Simulation summary

[MACE-MPA-0 (machine-learned potential)] orthorhombic V₂Ru in #63 (remark: without LO-TO splitting): highest phonon wavenumber at q = 0 (without LO–TO splitting) = 258 cm⁻¹
[r2SCAN+D3(BJ)-ATM] ScPdIn2 in Cmcm, (001) surface, 14.5 Å film (remark: doubtful: it includes the strain energy of another functional's geometry): surface energy γ = 1.50 J m-2
[PBEsol+SOC] WCo in R-3m, (11-20) surface, 5.4 Å film: net magnetic moment μ = 0.36 μB per atom
[r2SCAN+D3(BJ)] Cd5HgSe6 in R3, Bi substituting for Se (site 3 of 4), 1 in 12: calculated E_LUMO − E_HOMO = 0.000 eV
[optB86b-vdW] hexagonal Nb₂CoAl₃ (10-10) in #194, thickness t = 13.3 Å: density of electronic states g(E) within roughly 0.2 eV on either side of the Fermi level = 0.647 states/eV per atom
[DFT-r2SCAN] SiAsS, neutral point defect As_S in a sheet, supercell size: 36 atoms, reference: pure elements: formation energy = 2.00 eV
[DFT-HSE06] rhombohedral Y₈GaSb₃Te₄ in #166, point defect Pb_Sb, site fraction 1/6: density of electronic states g(E) within roughly 0.4 eV on either side of the Fermi level = 0.232 states/eV per atom
[DFT-HSE06] Sc7NiCl12 in R-3, neutral Sc interstitial, 40-atom cell, from the pure elements (remark: doubtful: it includes the strain energy of another functional's geometry): formation energy = 1.79 eV
[DFT-r2SCAN] tetragonal RbAuS₂ (1 0 1) in #127, thickness t = 14.5 Å: surface energy γ = 0.67 J m-2
[PBEsol+D3] tetragonal Hg₃SeTe₂ (1 0 0) in #119, thickness t = 4.5 Å: ionisation energy = 5.01 eV
[DFT-r2SCAN] triclinic Pd₃Bi₂MnO₈ in #2: unit-cell parameter a = 5.640 Å, lattice parameter b = 5.920 Å, cell parameter along the c axis = 6.493 Å
[OFR2] orthorhombic MoWTe₄ in #31: density of electronic states g(E) within roughly 0.4 eV on either side of the Fermi level = 0.287 states/eV per atom